Relaxed structures from a DFT study of a neutral S atom on Si's site in clean Si(001)-2×1, strained by −3.0% in its plane

They can include metastable forms and reference structures, such as a clean host or a free molecule. Learned potentials proposed many of the starting structures, and made any amorphous part.

A slab (H32SSi223), relaxed in r2SCAN+rVV10 with the first 64 atoms held:
256
Lattice="14.9135 0 0 0 14.9135 0 0 0 32.5" pbc="T T F"
H 1.111 1.864 6
H 2.618 1.864 6
H 4.839 1.864 6
H 6.346 1.864 6
H 8.568 1.864 6
H 10.074 1.864 6
H 12.296 1.864 6
H 13.803 1.864 6
H 1.111 5.593 6
H 2.618 5.593 6
H 4.839 5.593 6
H 6.346 5.593 6
H 8.568 5.593 6
H 10.074 5.593 6
H 12.296 5.593 6
H 13.803 5.593 6
H 1.111 9.321 6
H 2.618 9.321 6
H 4.839 9.321 6
H 6.346 9.321 6
H 8.568 9.321 6
H 10.074 9.321 6
H 12.296 9.321 6
H 13.803 9.321 6
H 1.111 13.049 6
H 2.618 13.049 6
H 4.839 13.049 6
H 6.346 13.049 6
H 8.568 13.049 6
H 10.074 13.049 6
H 12.296 13.049 6
H 13.803 13.049 6
Si 0 1.864 6.993
Si 3.728 1.864 6.993
Si 7.457 1.864 6.993
Si 11.185 1.864 6.993
Si 0 5.593 6.993
Si 3.728 5.593 6.993
Si 7.457 5.593 6.993
Si 11.185 5.593 6.993
Si 0 9.321 6.993
Si 3.728 9.321 6.993
Si 7.457 9.321 6.993
Si 11.185 9.321 6.993
Si 0 13.049 6.993
Si 3.728 13.049 6.993
Si 7.457 13.049 6.993
Si 11.185 13.049 6.993
Si 0 0 8.38
Si 3.728 0 8.38
Si 7.457 0 8.38
Si 11.185 0 8.38
Si 0 3.728 8.38
Si 3.728 3.728 8.38
Si 7.457 3.728 8.38
Si 11.185 3.728 8.38
Si 0 7.457 8.38
Si 3.728 7.457 8.38
Si 7.457 7.457 8.38
Si 11.185 7.457 8.38
Si 0 11.185 8.38
Si 3.728 11.185 8.38
Si 7.457 11.185 8.38
Si 11.185 11.185 8.38
Si 1.864 0 9.762
Si 5.592 0 9.771
Si 9.321 0 9.764
Si 13.049 0 9.771
Si 1.864 3.728 9.764
Si 5.593 3.728 9.772
Si 9.321 3.728 9.764
Si 13.05 3.728 9.772
Si 1.864 7.457 9.764
Si 5.592 7.457 9.772
Si 9.321 7.457 9.764
Si 13.049 7.457 9.772
Si 1.864 11.186 9.764
Si 5.593 11.186 9.772
Si 9.321 11.186 9.764
Si 13.05 11.186 9.772
Si 1.864 1.863 11.148
Si 9.321 1.863 11.149
Si 1.864 5.592 11.149
Si 9.321 5.592 11.149
Si 1.864 9.321 11.149
Si 9.321 9.321 11.149
Si 1.864 13.051 11.148
Si 9.321 13.05 11.15
Si 5.592 1.863 11.164
Si 13.049 1.863 11.164
Si 5.592 5.592 11.163
Si 13.05 5.592 11.164
Si 5.592 9.321 11.163
Si 13.05 9.321 11.164
Si 5.592 13.05 11.164
Si 13.05 13.051 11.164
Si 0.01 1.86 12.544
Si 3.719 1.862 12.545
Si 7.465 1.862 12.545
Si 11.177 1.863 12.546
Si 0.009 5.592 12.546
Si 3.719 5.592 12.545
Si 7.465 5.592 12.545
Si 11.178 5.592 12.545
Si 0.009 9.321 12.546
Si 3.719 9.322 12.545
Si 7.465 9.321 12.545
Si 11.177 9.322 12.545
Si 0.01 13.053 12.545
Si 3.719 13.052 12.545
Si 7.465 13.051 12.545
Si 11.177 13.051 12.546
Si 0.019 0 13.94
Si 3.716 0 13.939
Si 7.474 -0.001 13.938
Si 11.175 0 13.938
Si 0.013 3.724 13.931
Si 3.708 3.727 13.933
Si 7.466 3.726 13.933
Si 11.168 3.727 13.934
Si 0.018 7.456 13.935
Si 3.716 7.457 13.933
Si 7.475 7.456 13.933
Si 11.177 7.457 13.934
Si 0.013 11.189 13.931
Si 3.708 11.188 13.933
Si 7.466 11.187 13.933
Si 11.168 11.187 13.934
Si 5.595 0 15.301
Si 13.053 0 15.302
Si 5.586 3.723 15.293
Si 9.316 3.725 15.349
Si 13.049 3.723 15.292
Si 5.596 7.457 15.293
Si 9.327 7.457 15.349
Si 13.055 7.457 15.298
Si 5.586 11.19 15.294
Si 9.316 11.188 15.349
Si 13.049 11.191 15.293
Si 1.869 0 15.36
Si 9.325 0 15.355
Si 1.859 3.725 15.352
Si 1.869 7.457 15.353
Si 1.859 11.189 15.352
Si 5.591 1.864 16.681
Si 13.049 1.865 16.68
Si 1.861 5.589 16.75
Si 5.589 5.589 16.668
Si 9.324 5.59 16.745
Si 13.057 5.586 16.669
Si 1.861 9.324 16.75
Si 5.589 9.324 16.667
Si 9.325 9.324 16.745
Si 13.056 9.328 16.669
Si 5.591 13.05 16.681
Si 13.049 13.049 16.681
Si 1.864 1.865 16.76
Si 9.32 1.865 16.755
Si 1.864 13.048 16.76
Si 9.32 13.048 16.755
Si 3.768 1.865 18.113
Si 7.417 1.862 18.108
Si 11.222 1.866 18.108
Si 14.874 1.866 18.111
Si 3.765 5.585 18.098
Si 7.417 5.587 18.088
Si 11.231 5.578 18.091
Si 14.876 5.593 18.106
Si 3.765 9.328 18.097
Si 7.416 9.328 18.088
Si 11.231 9.334 18.091
Si 14.876 9.321 18.106
Si 3.769 13.049 18.113
Si 11.222 13.046 18.108
Si 14.874 13.047 18.111
Si 7.417 13.053 18.108
Si 11.252 7.456 19.449
Si 3.771 0 19.504
Si 7.377 0.001 19.503
Si 11.218 0 19.493
Si 14.833 0 19.5
Si 3.81 3.731 19.503
Si 7.422 3.732 19.491
Si 11.265 3.727 19.503
Si 14.868 3.732 19.501
Si 3.751 7.457 19.473
Si 7.37 7.457 19.462
Si 14.831 7.457 19.498
Si 3.81 11.182 19.503
Si 7.422 11.183 19.491
Si 11.265 11.186 19.504
Si 14.868 11.181 19.501
Si 9.315 7.457 20.686
Si 1.842 0 20.775
Si 9.298 0 20.779
Si 1.883 3.729 20.772
Si 9.34 3.723 20.779
Si 1.841 7.457 20.771
Si 1.884 11.184 20.772
Si 9.339 11.19 20.779
Si 5.571 0 21.008
Si 13.017 -0.001 20.99
Si 5.631 3.729 20.996
Si 13.071 3.741 21.009
Si 5.556 7.456 20.955
Si 13.019 7.456 20.99
Si 5.631 11.184 20.996
Si 13.071 11.172 21.01
Si 1.865 1.866 22.143
Si 1.86 5.593 22.14
Si 9.396 5.628 22.076
Si 1.861 9.321 22.142
Si 9.395 9.286 22.076
Si 1.865 13.048 22.142
Si 9.319 1.863 22.15
Si 9.319 13.051 22.15
Si 5.604 1.871 22.434
Si 13.049 1.863 22.417
Si 5.568 5.616 22.403
Si 13.012 5.607 22.438
Si 5.567 9.297 22.403
Si 13.012 9.306 22.439
Si 5.604 13.042 22.433
Si 13.05 13.05 22.417
Si 7.605 5.683 23.56
Si 7.604 9.229 23.56
Si 0.093 1.744 23.705
Si 7.564 1.775 23.725
Si 3.635 1.987 23.705
Si 11.092 1.975 23.704
Si 3.625 5.478 23.712
Si 11.039 5.65 23.721
Si 0.08 5.712 23.695
Si 0.08 9.198 23.698
Si 11.038 9.264 23.721
Si 3.625 9.438 23.714
Si 3.635 12.93 23.705
Si 11.092 12.941 23.704
Si 7.564 13.138 23.725
Si 0.094 13.165 23.704
Si 2.737 0.001 24.449
Si 0.987 3.732 24.446
Si 0.988 11.178 24.447
Si 10.188 0.001 24.465
Si 8.511 3.75 24.505
Si 2.716 7.458 24.457
Si 8.509 11.162 24.504
S 8.078 7.456 24.837
Si 7.988 0 25.249
Si 3.188 3.728 25.244
Si 10.713 3.79 25.158
Si 0.518 7.454 25.238
Si 10.526 7.457 25.185
Si 10.71 11.125 25.156
Si 3.189 11.188 25.245
Si 0.538 14.911 25.239

A slab (H32SSi223), relaxed in r2SCAN+rVV10 with the first 64 atoms held:
256
Lattice="14.9135 0 0 0 14.9135 0 0 0 32.5" pbc="T T F"
H 1.111 1.864 6
H 2.618 1.864 6
H 4.839 1.864 6
H 6.346 1.864 6
H 8.568 1.864 6
H 10.074 1.864 6
H 12.296 1.864 6
H 13.803 1.864 6
H 1.111 5.593 6
H 2.618 5.593 6
H 4.839 5.593 6
H 6.346 5.593 6
H 8.568 5.593 6
H 10.074 5.593 6
H 12.296 5.593 6
H 13.803 5.593 6
H 1.111 9.321 6
H 2.618 9.321 6
H 4.839 9.321 6
H 6.346 9.321 6
H 8.568 9.321 6
H 10.074 9.321 6
H 12.296 9.321 6
H 13.803 9.321 6
H 1.111 13.049 6
H 2.618 13.049 6
H 4.839 13.049 6
H 6.346 13.049 6
H 8.568 13.049 6
H 10.074 13.049 6
H 12.296 13.049 6
H 13.803 13.049 6
Si 0 1.864 6.993
Si 3.728 1.864 6.993
Si 7.457 1.864 6.993
Si 11.185 1.864 6.993
Si 0 5.593 6.993
Si 3.728 5.593 6.993
Si 7.457 5.593 6.993
Si 11.185 5.593 6.993
Si 0 9.321 6.993
Si 3.728 9.321 6.993
Si 7.457 9.321 6.993
Si 11.185 9.321 6.993
Si 0 13.049 6.993
Si 3.728 13.049 6.993
Si 7.457 13.049 6.993
Si 11.185 13.049 6.993
Si 0 0 8.38
Si 3.728 0 8.38
Si 7.457 0 8.38
Si 11.185 0 8.38
Si 0 3.728 8.38
Si 3.728 3.728 8.38
Si 7.457 3.728 8.38
Si 11.185 3.728 8.38
Si 0 7.457 8.38
Si 3.728 7.457 8.38
Si 7.457 7.457 8.38
Si 11.185 7.457 8.38
Si 0 11.185 8.38
Si 3.728 11.185 8.38
Si 7.457 11.185 8.38
Si 11.185 11.185 8.38
Si 1.864 0 9.764
Si 5.593 0 9.771
Si 9.321 0 9.764
Si 13.049 0 9.772
Si 1.864 3.729 9.764
Si 5.593 3.728 9.771
Si 9.321 3.729 9.764
Si 13.05 3.728 9.771
Si 1.864 7.457 9.765
Si 5.593 7.457 9.772
Si 9.321 7.457 9.764
Si 13.049 7.457 9.772
Si 1.864 11.185 9.764
Si 5.593 11.185 9.771
Si 9.322 11.185 9.764
Si 13.049 11.184 9.771
Si 1.863 1.864 11.149
Si 9.322 1.864 11.149
Si 9.322 5.593 11.15
Si 9.322 9.322 11.149
Si 9.323 13.049 11.15
Si 5.593 1.864 11.162
Si 13.049 1.864 11.163
Si 1.863 5.593 11.151
Si 5.593 5.593 11.163
Si 13.05 5.593 11.163
Si 1.863 9.322 11.151
Si 5.593 9.322 11.163
Si 13.049 9.321 11.162
Si 1.861 13.049 11.15
Si 5.593 13.049 11.163
Si 13.049 13.048 11.162
Si 0.007 1.863 12.546
Si 3.72 1.865 12.542
Si 7.466 1.862 12.544
Si 11.178 1.865 12.545
Si 0.007 5.593 12.548
Si 3.721 5.593 12.544
Si 7.466 5.593 12.545
Si 11.179 5.593 12.547
Si 0.006 9.322 12.547
Si 3.72 9.323 12.545
Si 7.466 9.322 12.545
Si 11.178 9.323 12.546
Si 0.005 13.048 12.547
Si 3.719 13.048 12.543
Si 7.466 13.048 12.544
Si 11.18 13.049 12.546
Si 0.009 -0.001 13.936
Si 3.714 0 13.929
Si 11.177 0 13.934
Si 0.009 3.727 13.936
Si 3.711 3.728 13.933
Si 7.469 3.727 13.932
Si 11.171 3.729 13.935
Si 0.015 7.458 13.937
Si 3.719 7.459 13.932
Si 7.477 7.458 13.933
Si 11.179 7.459 13.934
Si 0.007 11.184 13.939
Si 3.711 11.187 13.935
Si 7.469 11.185 13.935
Si 11.171 11.186 13.937
Si 7.475 14.911 13.933
Si 13.049 0.004 15.306
Si 1.86 3.726 15.349
Si 5.59 3.725 15.293
Si 9.318 3.727 15.349
Si 13.045 3.729 15.303
Si 1.87 7.459 15.348
Si 5.598 7.461 15.293
Si 9.33 7.461 15.349
Si 13.053 7.462 15.305
Si 5.59 11.187 15.297
Si 13.044 11.189 15.308
Si 1.864 14.908 15.344
Si 5.593 14.909 15.288
Si 9.328 14.909 15.347
Si 1.859 11.183 15.351
Si 9.32 11.187 15.352
Si 1.853 1.857 16.743
Si 5.588 1.856 16.666
Si 9.324 1.86 16.745
Si 13.043 1.869 16.69
Si 1.865 5.594 16.744
Si 5.596 5.593 16.667
Si 9.329 5.595 16.744
Si 13.051 5.595 16.681
Si 5.599 9.323 16.675
Si 13.055 9.325 16.69
Si 1.857 13.048 16.749
Si 5.59 13.052 16.676
Si 13.04 13.055 16.689
Si 1.871 9.32 16.754
Si 9.333 9.324 16.752
Si 9.324 13.05 16.753
Si 3.757 1.841 18.084
Si 7.419 1.844 18.085
Si 11.212 1.871 18.116
Si 14.875 1.865 18.11
Si 3.77 5.588 18.09
Si 7.425 5.596 18.089
Si 11.222 5.595 18.107
Si 14.882 5.6 18.102
Si 3.776 9.32 18.105
Si 7.429 9.331 18.097
Si 11.228 9.338 18.117
Si 14.889 9.324 18.111
Si 3.759 13.034 18.096
Si 7.42 13.052 18.099
Si 11.214 13.056 18.122
Si 14.872 13.057 18.106
Si 11.201 0.013 19.513
Si 14.819 0.004 19.505
Si 3.783 3.711 19.458
Si 7.422 3.716 19.451
Si 11.248 3.739 19.511
Si 14.872 3.738 19.49
Si 3.781 7.447 19.485
Si 7.401 7.461 19.478
Si 11.247 7.461 19.491
Si 14.858 7.457 19.501
Si 3.815 11.18 19.502
Si 7.429 11.194 19.489
Si 11.259 11.197 19.523
Si 14.881 11.194 19.493
Si 3.746 14.895 19.482
Si 7.374 14.909 19.499
Si 9.279 0.009 20.804
Si 1.884 3.726 20.766
Si 9.308 3.733 20.783
Si 1.872 7.454 20.779
Si 9.317 7.523 20.763
Si 1.89 11.186 20.774
Si 9.332 11.218 20.798
Si 1.831 14.904 20.775
Si 5.614 3.67 20.92
Si 13.005 0.014 21.007
Si 13.074 3.746 20.992
Si 5.597 7.478 20.976
Si 13.045 7.474 20.991
Si 5.637 11.173 20.99
Si 13.09 11.198 21
Si 5.545 14.872 20.973
Si 1.84 1.863 22.129
Si 1.941 5.585 22.14
Si 9.457 5.643 22.068
Si 1.893 9.322 22.141
Si 9.286 1.885 22.174
Si 9.358 9.356 22.161
Si 1.864 13.045 22.152
Si 9.313 13.07 22.182
Si 5.557 5.539 22.289
Si 5.538 1.834 22.368
Si 13.032 1.89 22.424
Si 13.08 5.612 22.411
Si 5.632 9.321 22.431
Si 13.074 9.332 22.42
Si 5.601 13.027 22.43
Si 13.047 13.063 22.427
S 7.619 5.562 23.45
Si 7.449 1.678 23.692
Si 0.082 1.757 23.708
Si 3.607 1.965 23.681
Si 11.063 1.997 23.707
Si 3.711 5.447 23.742
Si 11.11 5.558 23.707
Si 0.147 5.723 23.691
Si 0.125 9.2 23.696
Si 7.597 9.175 23.699
Si 3.663 9.435 23.692
Si 11.113 9.423 23.678
Si 3.64 12.912 23.709
Si 11.097 12.946 23.723
Si 7.548 13.136 23.739
Si 0.092 13.169 23.714
Si 8.513 3.603 24.226
Si 1.017 3.73 24.443
Si 2.732 14.892 24.446
Si 10.193 0.007 24.453
Si 2.803 7.447 24.457
Si 1.002 11.187 24.453
Si 8.484 11.156 24.461
Si 10.34 7.492 24.661
Si 0.535 0.006 25.237
Si 10.591 3.794 25.209
Si 8.068 7.378 25.208
Si 0.598 7.455 25.235
Si 3.203 11.169 25.241
Si 10.679 11.172 25.214
Si 3.218 3.692 25.251
Si 7.996 14.907 25.253

A slab (H32SSi223), relaxed in r2SCAN+rVV10 with the first 64 atoms held:
256
Lattice="14.9135 0 0 0 14.9135 0 0 0 32.5" pbc="T T F"
H 1.111 1.864 6
H 2.618 1.864 6
H 4.839 1.864 6
H 6.346 1.864 6
H 8.568 1.864 6
H 10.074 1.864 6
H 12.296 1.864 6
H 13.803 1.864 6
H 1.111 5.593 6
H 2.618 5.593 6
H 4.839 5.593 6
H 6.346 5.593 6
H 8.568 5.593 6
H 10.074 5.593 6
H 12.296 5.593 6
H 13.803 5.593 6
H 1.111 9.321 6
H 2.618 9.321 6
H 4.839 9.321 6
H 6.346 9.321 6
H 8.568 9.321 6
H 10.074 9.321 6
H 12.296 9.321 6
H 13.803 9.321 6
H 1.111 13.049 6
H 2.618 13.049 6
H 4.839 13.049 6
H 6.346 13.049 6
H 8.568 13.049 6
H 10.074 13.049 6
H 12.296 13.049 6
H 13.803 13.049 6
Si 0 1.864 6.993
Si 3.728 1.864 6.993
Si 7.457 1.864 6.993
Si 11.185 1.864 6.993
Si 0 5.593 6.993
Si 3.728 5.593 6.993
Si 7.457 5.593 6.993
Si 11.185 5.593 6.993
Si 0 9.321 6.993
Si 3.728 9.321 6.993
Si 7.457 9.321 6.993
Si 11.185 9.321 6.993
Si 0 13.049 6.993
Si 3.728 13.049 6.993
Si 7.457 13.049 6.993
Si 11.185 13.049 6.993
Si 0 0 8.38
Si 3.728 0 8.38
Si 7.457 0 8.38
Si 11.185 0 8.38
Si 0 3.728 8.38
Si 3.728 3.728 8.38
Si 7.457 3.728 8.38
Si 11.185 3.728 8.38
Si 0 7.457 8.38
Si 3.728 7.457 8.38
Si 7.457 7.457 8.38
Si 11.185 7.457 8.38
Si 0 11.185 8.38
Si 3.728 11.185 8.38
Si 7.457 11.185 8.38
Si 11.185 11.185 8.38
Si 1.864 0 9.764
Si 5.592 0 9.772
Si 9.321 0 9.764
Si 13.049 0 9.772
Si 1.864 3.728 9.764
Si 5.593 3.728 9.772
Si 9.321 3.728 9.764
Si 13.05 3.728 9.772
Si 1.864 7.457 9.764
Si 5.592 7.457 9.772
Si 9.321 7.457 9.764
Si 13.049 7.457 9.772
Si 1.864 11.185 9.764
Si 5.593 11.185 9.771
Si 9.321 11.185 9.764
Si 13.05 11.185 9.771
Si 1.863 1.864 11.149
Si 9.322 1.864 11.149
Si 1.863 5.593 11.149
Si 9.322 5.593 11.149
Si 1.863 9.322 11.149
Si 9.322 9.322 11.149
Si 1.862 13.049 11.149
Si 9.323 13.049 11.15
Si 5.592 1.864 11.163
Si 13.05 1.864 11.163
Si 5.592 5.593 11.163
Si 13.05 5.592 11.163
Si 5.593 9.322 11.163
Si 13.05 9.321 11.163
Si 5.592 13.049 11.163
Si 13.05 13.049 11.163
Si 0.007 1.863 12.547
Si 3.719 1.864 12.544
Si 7.466 1.862 12.545
Si 11.178 1.864 12.546
Si 0.008 5.592 12.547
Si 3.719 5.593 12.544
Si 7.465 5.592 12.544
Si 11.178 5.593 12.546
Si 0.008 9.321 12.547
Si 3.719 9.324 12.544
Si 7.466 9.322 12.545
Si 11.178 9.323 12.546
Si 0.007 13.049 12.548
Si 3.718 13.048 12.543
Si 7.466 13.049 12.544
Si 11.18 13.049 12.546
Si 0.013 -0.001 13.938
Si 11.178 0 13.934
Si 0.009 3.727 13.936
Si 3.708 3.729 13.933
Si 7.468 3.727 13.932
Si 11.17 3.729 13.935
Si 0.017 7.457 13.936
Si 3.715 7.459 13.93
Si 7.477 7.457 13.932
Si 11.178 7.458 13.934
Si 0.01 11.184 13.938
Si 3.71 11.187 13.936
Si 7.469 11.186 13.935
Si 11.172 11.186 13.937
Si 3.714 14.912 13.931
Si 7.476 14.912 13.934
Si 13.051 0.001 15.306
Si 5.587 3.726 15.292
Si 9.317 3.727 15.348
Si 13.045 3.728 15.301
Si 5.595 7.461 15.288
Si 9.329 7.459 15.348
Si 13.054 7.459 15.301
Si 5.589 11.19 15.296
Si 13.047 11.184 15.305
Si 5.593 14.908 15.289
Si 9.33 14.91 15.349
Si 1.859 3.727 15.352
Si 1.869 7.459 15.351
Si 1.86 11.185 15.354
Si 9.32 11.189 15.351
Si 1.866 14.911 15.351
Si 5.587 1.857 16.665
Si 9.325 1.861 16.746
Si 13.046 1.867 16.686
Si 1.861 5.594 16.749
Si 5.59 5.596 16.663
Si 9.327 5.593 16.744
Si 13.05 5.593 16.679
Si 5.595 9.323 16.67
Si 9.331 9.324 16.748
Si 13.054 9.319 16.686
Si 13.047 13.048 16.685
Si 5.593 13.052 16.68
Si 1.857 1.861 16.751
Si 1.865 9.32 16.754
Si 1.862 13.049 16.754
Si 9.325 13.05 16.755
Si 7.416 1.844 18.083
Si 3.763 1.85 18.095
Si 11.217 1.866 18.113
Si 14.874 1.864 18.112
Si 3.768 5.59 18.094
Si 7.418 5.6 18.084
Si 11.223 5.591 18.105
Si 14.876 5.597 18.107
Si 3.771 9.326 18.1
Si 7.425 9.333 18.091
Si 11.226 9.327 18.112
Si 14.882 9.318 18.114
Si 3.764 13.047 18.105
Si 11.222 13.046 18.116
Si 7.422 13.057 18.104
Si 14.875 13.051 18.11
Si 7.412 3.72 19.443
Si 7.385 0.002 19.504
Si 11.217 0 19.5
Si 14.827 0 19.504
Si 3.792 3.72 19.473
Si 11.259 3.734 19.505
Si 14.868 3.734 19.496
Si 3.767 7.454 19.481
Si 7.393 7.466 19.472
Si 11.233 7.456 19.493
Si 14.839 7.454 19.509
Si 3.812 11.186 19.498
Si 7.428 11.192 19.487
Si 11.262 11.184 19.514
Si 14.874 11.185 19.499
Si 3.764 14.909 19.499
Si 9.308 3.71 20.748
Si 9.301 0.015 20.791
Si 1.885 3.722 20.767
Si 1.857 7.453 20.777
Si 9.3 7.497 20.765
Si 1.889 11.184 20.77
Si 9.336 11.191 20.786
Si 1.837 14.91 20.775
Si 5.622 3.675 20.942
Si 13.015 0.006 21
Si 13.073 3.732 21.002
Si 5.586 7.495 20.964
Si 13.024 7.459 21.003
Si 5.632 11.19 20.984
Si 13.08 11.182 21.007
Si 5.567 14.904 20.994
Si 1.851 1.863 22.142
Si 1.921 5.583 22.138
Si 9.409 5.598 22.058
Si 1.875 9.321 22.142
Si 1.865 13.045 22.145
Si 9.294 1.882 22.154
Si 9.351 9.337 22.163
Si 9.319 13.059 22.151
Si 5.57 5.573 22.295
Si 5.589 1.853 22.423
Si 13.021 1.871 22.429
Si 13.031 5.596 22.428
Si 5.615 9.336 22.42
Si 13.042 9.319 22.439
Si 5.607 13.042 22.427
Si 13.04 13.053 22.423
S 7.609 5.571 23.438
Si 0.078 1.747 23.706
Si 7.549 1.806 23.697
Si 3.627 1.98 23.693
Si 11.054 2.032 23.704
Si 3.701 5.463 23.736
Si 11.042 5.52 23.721
Si 0.12 5.703 23.689
Si 0.105 9.195 23.702
Si 7.569 9.152 23.699
Si 11.08 9.406 23.722
Si 3.653 9.45 23.695
Si 3.641 12.927 23.702
Si 11.085 12.95 23.715
Si 7.563 13.14 23.724
Si 0.09 13.16 23.705
Si 10.184 0.029 24.439
Si 1.008 3.72 24.446
Si 2.778 7.461 24.44
Si 1 11.18 24.449
Si 2.735 14.908 24.445
Si 8.481 11.137 24.472
Si 8.251 3.76 24.807
Si 10.335 7.465 24.759
Si 7.99 0.026 25.212
Si 10.599 3.782 25.249
Si 7.967 7.293 25.153
Si 0.579 7.444 25.228
Si 3.202 11.185 25.242
Si 10.678 11.183 25.228
Si 0.536 14.91 25.232
Si 3.213 3.709 25.253
